## aqueous reaction CH3C(O)OOH + H16OSi10 (SMILES O[SiH]1[SiH]2[SiH2][SiH]3[SiH2][SiH]([SiH2]2)[SiH2][SiH]1[SiH2]3) → CH3COOH + H16O2Si10 (SMILES O[Si]1(O)[SiH]2[SiH2][SiH]3[SiH2][SiH]([SiH2]2)[SiH2][SiH]1[SiH2]3), 1 M undissociated species in pure water, implicit solvent only
PBE0-D3(BJ)/SMD//B3LYP-D4 results
remark: checked against only a few measurements
free energy of reaction ΔGr (T = 25 °C): -425.9 kJ/mol